formula  space group  case  functional  remark  result
N2VW  P3m1, trigonal  +5.4% [1-100]/[11-20] shear strain  LDA  -  mean distance to the closest neighbouring atom 1.872 Å; smallest first-neighbour distance of tungsten 1.958 Å; longest W bond length in the first coordination shell 2.079 Å
Ta2NiSe5  -  sheet, +1.5% biaxial strain in its plane  PBE  -  density of states within about 0.2 eV of the Fermi energy 0.200 states/eV per atom; ΔE vs. the undeformed cell 3.438 meV atom⁻¹; average in-plane stress (tensile positive) 1.156 N/m
half-Heusler AuLuSn  -  -  PBE  -  density of states within about 0.2 eV of the Fermi energy 0.081 states/eV per atom; polycrystalline shear modulus in the Voigt-Reuss-Hill approximation 41.25 GPa; E_Hill 106.4 GPa; elastic stiffness constant C11 128.4 GPa; elastic stiffness constant C12 62.25 GPa; elastic stiffness constant C44 47.82 GPa
CoMnSe2Zr2  R3m, rhombohedral  -  MACE-MPA-0 (machine-learned potential)  -  elastic stiffness constant C44 34.71 GPa
Co2MnPd  P4mm, tetragonal  -  PET-OMat-S (machine-learned potential)  -  incompressibility 153 GPa
TiSi2O6  C2  -0.8% biaxial strain in the (001) plane  AM05+U  -  computed bandgap energy 4.36 eV
Ag3Cu3Sn2  Pm  +1% uniaxial strain along [100]  PBE  -  average volume per atom 17.2 A^3/atom
LaSbTe  P4/nmm, tetragonal  (110) plane strained biaxially by -0.8%  PBE  -  ΔE vs. the undeformed cell 1.683 meV atom⁻¹; direction-averaged in-plane stress σ_ip (positive for tension) -1.088 GPa
Ge2Se3Sn  P3m1, trigonal  -  PET-MAD-S 1.6 (machine-learned potential)  doubtful: it relaxed to a cell whose proportions differ from the given one's by over 8%  polycrystalline shear modulus in the Voigt-Reuss-Hill approximation 18.15 GPa; E_Hill 44.76 GPa; elastic stiffness constant C11 73.77 GPa; elastic stiffness constant C12 19.40 GPa; elastic stiffness constant C13 23.50 GPa; elastic stiffness constant C33 22.35 GPa
Ag5CuSn2  Pm, monoclinic  -3.6% [001] uniaxial strain  PBE  -  longest Ag bond length in the first coordination shell 3.118 Å; average transverse strain 1.293 %
Ag3Ni3Sn2  Pm, monoclinic  -0.8% [100] uniaxial strain  PBEsol  -  density of states within about 0.2 eV of the Fermi energy 0.479 states/eV per atom; ΔE vs. the undeformed cell 0.273 meV atom⁻¹; applied uniaxial stress (σ > 0 for tension) -0.576 GPa
Sn3GeSi2N8  Pm  -  PBEsol  -  average electron effective mass 0.24 m_0
GeO4Si  P-421m, tetragonal  (001) plane strained biaxially by -1%  HSE06@PBE  -  computed minimum direct band gap 5.095 eV
Cd4SeTe3  P3m1, trigonal  -  RPBE  -  harmonic mean of the directional hole effective masses 0.155 m_0
MoReS2Te2  P3m1, trigonal  +1.6% [0001] uniaxial strain  PBE+D3(BJ)  -  average transverse strain -0.182 %
B6Mg2W  P6/mmm, hexagonal  -  r2SCAN  -  density of states within about 0.2 eV of the Fermi energy 0.228 states/eV per atom